Simulation summary

Crystal	Space group	System	Method	Remark	Calculated band gap [eV]
K4ZnSb2	R-3m, rhombohedral	(10-10) face, 5.1 Å slab	r2SCAN meta-GGA	doubtful	0.6
In5AsSb4	Imm2	(100) surface, 9.1 Å film	r²SCAN+rVV10	-	1.1
Mn3Fe4	C2/m, monoclinic	-	r2SCAN meta-GGA	-	0.0
Pt2CuAl	I4/mmm, tetragonal	(100) face, 8.0 Å slab	HSE06 hybrid DFT	-	0.0